First-principles data

| Crystal | System | Functional | Remark | Thermochemical reaction threshold ΔE(0 K) [eV] |
|---|---|---|---|---|
| gas-phase ion-pair formation e⁻ + BMeCl → BCl⁻ + CH3⁺ + e⁻ | - | CCSD(T)//ωB97X-D3(BJ) | not checked against measurements | 12.54 |
| gas-phase dissociative ionization e⁻ + GaMe2(iPr) → GaMe2 + iPr⁺ + 2 e⁻ | - | r2SCAN-D4//ωB97X-D3(BJ) | not checked against measurements | 9.95 |
| reaction RuBr2(CO)4(g) + e⁻ → RuBr(CO)4⁻(g) + Br(g) | - | B2GP-PLYP-D3(BJ)//ωB97X-D3(BJ) | not checked against measurements | -0.41 |
| reaction SiBr4(g) + e⁻ → SiBr3(g) + Br⁻(g) | - | r2SCAN-D4//ωB97X-D3(BJ) | not checked against measurements | 0.32 |
| the gas-phase dissociative ionization e⁻ + AlH2 → AlH⁺ + H + 2 e⁻ | - | CCSD(T)//ωB97X-D3(BJ) | not checked against measurements | 10.32 |
| the gas-phase dissociative ionization e⁻ + NiF2 → NiF + F⁺ + 2 e⁻ | - | r2SCAN-D4//ωB97X-D3(BJ) | not checked against measurements; an electronic state is unsure | 22.89 |
| the gas-phase dissociative ionization e⁻ + BMe3(PH3) → BMe3 + PH3⁺ + 2 e⁻ | - | ωB97M-V//ωB97X-D3(BJ) | not checked against measurements | 9.83 |
| the gas-phase dissociative ionization e⁻ + SeH(SiMe3) → SeH⁺ + SiMe3 + 2 e⁻ | - | r2SCAN-D4//ωB97X-D3(BJ) | not checked against measurements | 13.23 |
| the gas-phase dissociative electron attachment e⁻ + RhCp(NCMe) → Rh(NCMe)⁻ + Cp | NCMe: acetonitrile | B2GP-PLYP-D3(BJ)//ωB97X-D3(BJ) | not checked against measurements; a ground state's spin is unsure; an electronic state is unsure | 2.68 |
| gas-phase dissociative electron attachment e⁻ + nBuNH2 → nPr⁻ + CH2NH2 | parent molecule: butylamine | PBE0-D3(BJ)//ωB97X-D3(BJ) | not checked against measurements | 3.47 |
| the gas-phase dissociative electron attachment e⁻ + CoCl2(AsH3) → CoCl(AsH3)⁻ + Cl | - | B2GP-PLYP-D3(BJ)//ωB97X-D3(BJ) | not checked against measurements; a ground state's spin is unsure; an electronic state is unsure | 2.96 |
| gas-phase dissociative electron attachment e⁻ + Htfac → CF3C(OH)CHC(O)CH2 + H⁻ | parent molecule: trifluoroacetylacetone (enol) | r2SCAN-D4//ωB97X-D3(BJ) | not checked against measurements | 3.16 |